Formula & Space group & Method & ΔHf [eV/atom] \\
\hline
Al2PAs & Cm & PET-OMat-S (machine-learned potential) & -0.55 \\